With r2SCAN+rVV10, we obtain for Rb$_2$YPaTe$_4$ (space group P2/m) a states at Fermi level with spin-orbit coupling of 0.33 per eV per atom.
Calculations on Sr$_4$LaY$_3$Te$_8$ (space group R$\bar{3}$m) with r2SCAN+rVV10 yield a states at Fermi level with spin-orbit coupling of 0.43 per eV per atom.
With DFT (r2SCAN), we obtain for Au$_6$In$_5$ (space group Cmmm) a states at Fermi level with spin-orbit coupling of 0.35 per eV per atom.
Calculations on Ca$_3$Ag$_4$Sn$_2$ (space group C2/m) with DFT (r2SCAN) yield a states at Fermi level with spin-orbit coupling of 0.53 per eV per atom.
With DFT (r2SCAN), we obtain for MnAg$_2$Au (space group I4/mmm) a states at Fermi level with spin-orbit coupling of 0.31 per eV per atom.
With DFT (r2SCAN), we obtain for Ti$_2$PdAu (space group P4/mmm) a states at Fermi level with spin-orbit coupling of 0.78 per eV per atom.
Calculations on Sc$_4$AuC$_2$Sb (space group P$\bar{6}$m2) with DFT (r2SCAN) yield a states at Fermi level with spin-orbit coupling of 0.36 per eV per atom.
Calculations on TiIrPdAl (space group I$\bar{4}$m2) with DFT (r2SCAN) yield a states at Fermi level with spin-orbit coupling of 0.27 per eV per atom.
Calculations on BaSr$_5$Au$_6$ (space group Cmmm) with DFT (r2SCAN) yield a states at Fermi level with spin-orbit coupling of 0.64 per eV per atom.
With DFT (r2SCAN), we obtain for MoRh6Pt2 (space group C2/m) a states at Fermi level with spin-orbit coupling of 0.97 per eV per atom.
With r2SCAN+rVV10, we obtain for Zr$_2$Te$_3$ (space group R$\bar{3}$c) a states at Fermi level with spin-orbit coupling of 0.57 per eV per atom.
With DFT (r2SCAN), we obtain for B6 Fe2 U1 (space group #71) a states at Fermi level with spin-orbit coupling of 0.54 per eV per atom.
With DFT (r2SCAN), we obtain for Sn3O(PO4)3 (space group P21/m) a states at Fermi level with spin-orbit coupling of 0.08 per eV per atom.
Calculations on Na3Cr2PaS6 (space group C2/m) with DFT (r2SCAN) yield a states at Fermi level with spin-orbit coupling of 0.26 per eV per atom.
Calculations on CaPdTe (space group P6$_3$/mmc) with DFT (r2SCAN) yield a states at Fermi level with spin-orbit coupling of 0.004 per eV per atom.
With DFT (r2SCAN), we obtain for HfZr$_5$In$_6$ (space group Immm) a states at Fermi level with spin-orbit coupling of 0.60 per eV per atom.